We ran r2SCAN meta-GGA on (001) cleavage through a layer of substitutional S on Si sites in MoSi2 in I4/mmm, #139 (C11b-type structure, S coverage 2.44 nm⁻² (1 per 4 in-plane primitive cells), neutral supercell, cut across a 1.33 Å interplanar gap, both faces Si-terminated) (remark: not checked against measurements) and found that its E_seg per S atom (bulk → relaxed cleavage surface, negative values weaken cohesion) is -2.47 eV, its relative change in relaxed cleavage energy compared with the pristine crystal is -19.6 % and its Griffith work of fracture after relaxation (both fracture surfaces together) is 3.96 J/m^2.